Computed values

AgAlGeO4 [I-4, No. 82] was studied in PET-OMAD-S (machine-learned potential), where its lowest optical phonon at the zone centre (negative if imaginary) equals 66.24 cm⁻¹, its mean lattice thermal conductivity at 300 K equals 2.066 W/(m K), its lattice thermal conductivity across the c axis at 300 K equals 2.146 W/(m K), its lattice thermal conductivity along the c axis at 300 K equals 1.907 W/(m K) and its mean lattice thermal conductivity at 300 K with a single isotope of each element equals 2.072 W/(m K).
In3Se2S2 [C2/m, No. 12] was studied in LDA, where its volume equals 23 Å³/atom.